Simulation summary

OH adsorbed on Mo(321) precovered with 2.4 (Cp) per nm², 1.67 nm² cell by rev-vdW-DF2 (remark: this method missed its lab check on clean surfaces; the layer rearranges into a lower form than its reference; the clean surface's cell may differ in width) => change in adsorption energy from the clean surface (positive if weaker) 0.21 eV
CH3 adsorbed on Ru(10-15) precovered with 0.6 cymene per nm², 1.69 nm² cell, cymene: p-cymene by rev-vdW-DF2 (remark: this method missed its lab check on clean surfaces; the search may have missed a lower arrangement of the layer; the clean surface's cell may differ in width) => change in adsorption energy from the clean surface (positive if weaker) 0.02 eV
Rh(acac)(CO)2* on Rh(211) with 7.9 O per nm² preadsorbed, 1.78 nm² cell, acac: acetylacetonate by r2SCAN+rVV10//rev-vdW-DF2 (remark: the same calculation in rev-vdW-DF2 missed its lab check on clean surfaces; the surface itself rearranges; an adsorbed state may be short-lived; the slab's lower magnetic state isn't used; it binds differently on the clean surface) => change in adsorption energy from the clean surface (positive if weaker) 2.74 eV